Calculated properties

formula, system, theory, remark, result
clean Si(001)-(2×1), "neutral C atom on Si's site, 2.36 nm² cell", r²SCAN+rVV10, this method missed its lab check, "ΔE_seg (L9 → L6), <0 favourable -0.05 eV"
"H-covered Si(001)-2×1, strained by −1.5% in its plane", "neutral Sb atom on Si's site, 2.29 nm² cell", r²SCAN+rVV10, "this method missed its lab check; a state is metallic, and so sensitive to the k-mesh", "segregation energy from the ninth atomic layer to the sixth atomic layer (negative if favourable) 0.00 eV; segregation energy from the ninth atomic layer to the top atomic layer, with that site's H gone to the gas as ½ H2 (negative if favourable) -1.29 eV"